Computed values

1. gas-phase reaction Ni(CO)3(SMe2) → Ni(CO)3 + Me2S: a collision-limit estimate on PBE0-D3(BJ) (remark: not checked against measurements) upper-limit estimate of log10(k∞ / s⁻¹) at T = 200 °C 9.1, upper-limit estimate of log10(k∞ / s⁻¹) at T = 300 °C 10.6, upper-limit estimate of log10(k∞ / s⁻¹) at T = 400 °C 11.8
2. InGaZnO4 (R3m) with Nb on 6.25% of the Zn sites (7.7×10²⁰ cm⁻³), crystal with Ga and Zn in separate layers, periodic array of neutral dopants, at the undoped r2SCAN lattice, no spin-orbit coupling: r²SCAN (remark: not checked against measurements; dopant states pin the Fermi level, so the carrier count is an estimate) percentage contribution of niobium to the conduction band minimum (CBM) 0.3 %, difference in conduction band edge energy between spin channels (minority minus majority) 0.013 eV
3. solid Bi(OtBu)3, molecular crystal, space group P63, 6 formula units per primitive cell: rev-vdW-DF2 ρ_calc 1.883 g/cm^3, lattice constant a 16.828 Å, lattice constant c 9.241 Å, lowest zone-center optical phonon frequency 14 1/cm
4. the gas-phase dissociation TiH3(SH) → TiH3 + SH: ωB97M-V//ωB97X-D3(BJ) (remark: not checked against measurements) BDE at 0 K 3.10 eV